At the HSE06+D3 level, CuZnAuSiTe4 (I-4) shows a ΔE_f of -0.18 eV per atom.